K2TeIBr3 in Fmm2
functional: HSE
density ρ: 3.419 g/cc
⟨dNN⟩: 2.985 Å
length of lattice vector a: 8.847 Å
b-axis length: 11.71 Å
c-axis length: 10.73 Å
average I nearest-neighbor distance: 2.936 Å

monoclinic ordered Bi3Sb2Se0.5S0.5 in C2/m
functional: PET-OMat-S (machine-learned potential)
remark: doubtful: the cell and its end members may not have kept one structure
alloy formation enthalpy from the Immm parent compounds Bi3Sb2Se and Bi3Sb2S: -1.475 meV per atom

tetragonal MgPd7As2Te2 in I4/mmm
functional: N12
DOS near EF (about ±0.4 eV): 0.417 states/eV per atom

β-Nb2C in P-31m, B substituting for C (site 1 of 2), 8.33% B
functional: r²SCAN
length of lattice vector a: 5.442 Å
c-axis length: 4.961 Å
doped-site bond distance d_avg, averaged over the 6 nearest neighbours: 2.253 Å
atomic volume change ΔΩ/Ω0: 0.681 %

monoclinic Na2TiO3 in C2/c
functional: HSE12s
calculated E_gap: 5.79 eV

Cu4CrSe4 in I-42m, W substituting for Cr, 1 in 4
functional: MGGAC
remark: doubtful: the run may have ended in a false, metastable or unconverged electronic or spin state
net spin magnetisation per cell: 8.119 μB
largest single-site spin moment (m_max): 3.302 μB

monoclinic NaNiO2 in P2_1/c, (110) facet, 11.7 Å film
functional: HSE
⟨dNN⟩: 1.965 Å
distance between the top and bottom atomic planes of the slab: 11.00 Å
minimum atomic pair distance r_min: 1.830 Å

orthorhombic CoPt2Ni in Pmm2, neutral vacant Co site, 32-atom cell
functional: r²SCAN
mean outward relaxation of the nearest neighbours around the defect: -0.009 Å
max. displacement of host atoms: 0.119 Å

tetragonal ordered Li2S0.5Se0.5 in P4/mmm, (101) facet, 16.7 Å film
functional: HSE
electron affinity χ: 1.03 eV

rhombohedral Ta3MoVSe10 in R3m, neutral Mo-on-Se antisite (site 9 of 10), 45-atom cell
functional: r2SCAN+rVV10
remark: doubtful
spin polarization ratio near the Fermi energy: -3.72 %
net spin magnetisation per cell: 7.772 μB

monoclinic BiBO3 in P2_1/c, (001) facet, 7.9 Å film
functional: r2SCAN+D3(BJ)
γ_surf: 0.66 J m-2

rhombohedral Zr2ZnGa3 in R-3m, neutral vacant Zr site, 24-atom cell
functional: r²SCAN
mean outward relaxation of the nearest neighbours around the defect: 0.002 Å
max. displacement of host atoms: 0.168 Å